First-principles data

3C-silicon carbide, interstitial Ta diffusion, +1 charge state by HSE06 (remark: r2SCAN's barrier changed by -0.30 eV from the smaller supercell to the larger, so it may not be converged in the cell's size; In r2SCAN, at the lowest form, the triplet lies only +0.33 eV from the closed shell before it relaxes, and it has a path only in the smaller cell; In earlier runs, with the minimum in another orientation, r2SCAN's value in the smaller cell differed from the larger cell's by 0.22 eV; this method missed its lab check) -> activation energy for 3D migration 1.27 eV
Al2O3 (C2/m), La migration by the interstitial mechanism, θ-phase, charge +3 by r2SCAN -> Em along [0 1 0] 1.62 eV, upper bound to the energy barrier for 2D migration in the (2 0 -1) plane 2.71 eV, upper bound for the barrier height of long-range 3-D migration 3.34 eV
zincblende boron nitride (F-43m, No. 216), interstitial P diffusion, -1 charge state by r2SCAN (remark: The r2SCAN search in the smaller supercell gave a path whose top lies 0.3 eV above this path's highest saddle in that same cell) -> migration barrier for 3D diffusion 5.47 eV